{"formula": "isolated slab with 5 metal-atom layers built from bulk Fm-3m ZrO2 in the (110) orientation", "case": "no adsorbates, symmetry imposed", "xc": "one-shot HSE06 on r2SCAN+rVV10 orbitals and geometries", "remark": "not checked against measurements; keeps its phase only while its symmetry is held; the k-mesh can miss a band edge", "average ionization potential of the two surfaces [eV]": 5.71, "depth of the conduction band minimum below the vacuum level, averaged over both faces [eV]": 1.31, "calculated electronic band gap (counting any surface states) [eV]": 4.40}
{"formula": "free-standing HfO2 slab (parent phase: polar orthorhombic Pca21, orientation: (100), cation layers: 12)", "case": "polar axis along c, clean surfaces", "xc": "r2SCAN+rVV10", "remark": "the same calculation in HSE06 missed its lab check; the k-mesh can miss a band edge", "E_vac − E_VBM(bulk) averaged over both surfaces [eV]": 8.04}